DFT results

We ran RPBE//rev-vdW-DF2 on the reaction SiH3* → SiH2* + H* on Mo(110) (remark: not checked against measurements) and found that its ΔE of reaction with adsorbates at infinite separation is -0.38 eV. When gaseous Mo(OEt)5 is calculated with PBE0-D3(BJ), the dipole moment of the molecule, μ is 1.31 D, the E_HOMO is -5.50 eV, the calculated E_gap (HOMO-LUMO) is 3.50 eV, the zero-point correction is 925.9 kJ/mol, the standard entropy S° at 298 K is 672 J/(mol K) and the calculated harmonic wavenumber of the strongest IR absorption band is 1092 cm-1. We ran rev-vdW-DF2 on the BN/Ga2Se3 heterobilayer with polar α-In2Se3-type Ga2Se3 (√7×√7 on √3×√3 cells, rotated by 11°, the polar layer strained to fit, the polar layer's dipole towards BN, which lies on its fourfold side) (remark: not checked against measurements) and found that its E_VBM − E_vac (top side) is -4.990 eV and its CBM energy referenced to the top-surface vacuum level is -4.113 eV. When sodium in an interstitial position in alpha-quartz silicon dioxide (dopant-favourable growth limit, μ_Na − μ_Na(elemental) = -0.95 eV) is calculated with r2SCAN with HSE06 band edges + a polaron self-interaction correction (remark: a lower state may be missing; not checked against measurements), the defect formation energy of the 0 charge state for E_F at the valence band edge is 2.50 eV. When the reaction Hf(NMe2)4 → Hf(NMe2)3* + NMe2* (Hf(NMe2)4 = tetrakis(dimethylamido)hafnium) at a full inhibitor layer of acetylacetone (enol) (bound by Hacac → C5H7O2* + ½ H2; 2.4 per nm²) on clean Pt(111) (slab cell with a surface area of 1.67 nm²) is calculated with rev-vdW-DF2//r2SCAN+rVV10 (remark: not checked against measurements; from a constrained structure, not a true saddle; other bonds change too; the inhibitors move aside, over an unknown barrier), the ΔE‡ relative to the separated reactants is 0.82 eV, the reaction barrier from the adsorbed state is 1.51 eV and the increase in TS energy caused by the inhibitor, relative to the uninhibited surface, each at its best site is 3.38 eV. When the reaction CH3C(CH)OH* → CH2C(CH)OH* + H* on Ru(0001) is calculated with RPBE//rev-vdW-DF2 (remark: not checked against measurements), the ΔE of reaction with adsorbates at infinite separation is -0.06 eV. When an N atom (in C12H30HfN3; bonded to 2 C and Hf; accepting an H bond from N; one of 3 alike) of the adsorbed product of the step N-H* + Hf(NEt2)4 → N-Hf(NEt2)3* + HNEt2 on β-Si3N4(0001) surface with 6.0 NH2 and 6.0 NH groups per nm² (adsorbate coverage of 0.67 per nm²) is calculated with r2SCAN ΔSCF on r2SCAN+rVV10 geometries (remark: not checked against measurements; the product may have lower forms), the core-level N 1s binding-energy shift (relative to N bonded to 2 C and Hf in gaseous Hf(NEt2)4) is -1.24 eV, the initial-state part of the N 1s shift (relative to N bonded to 2 C and Hf in gaseous Hf(NEt2)4) is -0.45 eV and the final-state (screening) part of the N 1s shift (relative to N bonded to 2 C and Hf in gaseous Hf(NEt2)4) is -0.79 eV. When a parallel bilayer of CdI2-type PbCl2 on InSe sliding from AbbA BcA to AbbA CaB stacking (sites lettered from the bottom, anions in capitals, strained to a common lattice) is calculated with r2SCAN+rVV10 (remark: not checked against measurements), the sliding barrier (out of AbbA CaB stacking) is 22.04 meV per unit cell, the sliding barrier per area (out of AbbA CaB stacking) is 1.536 meV/Å², the sliding barrier (out of AbbA BcA stacking) is 15.46 meV per unit cell and the peak interlayer shear stress (out of AbbA CaB stacking) is 325 MPa. We ran r²SCAN on the Σ3 (11-1)/(-1-15)[1-10] asymmetric tilt grain boundary in diamond-cubic C (remark: not checked against measurements; a lower structure may exist; the boundary was relaxed in a higher electronic state) and found that its W_sep is 7.33 J/m^2. When a 6-atom Cu cluster on monolayer WSe2 (lowest flat-lying form) is calculated with r2SCAN+rVV10, the minimum Cu–Cu distance within the cluster is 2.36 Å, the d_min(Se_surf) is 2.40 Å, the Bader charge transfer from the cluster to the support (positive when the cluster loses electrons) is 0.37 e, the total Hirshfeld spin moment of the cluster is 0.0 Bohr magnetons and the cluster adhesion energy referenced to the unrelaxed gas-phase cluster in its supported shape (positive means bound) is 2.81 eV. We ran r²SCAN on a free-standing 1.02 nm thick (100) film of scandium trialuminide (Al3Sc) (Pm-3m) (5 atomic layers thick, Al-terminated top and bottom, top side covered with 6 ordered N adatoms per nm²) and found that its electronic density of states D(E_F) per atom of the conducting material is 0.291 states/(eV atom). When the ionizing collision of an electron with a free PtO(OH) molecule producing Pt(OH) + O⁺ + 2e is calculated with B2GP-PLYP-D3(BJ)//ωB97X-D3(BJ) (remark: not checked against measurements; spin-contaminated), the thermochemical threshold E_th(0 K) is 17.91 eV.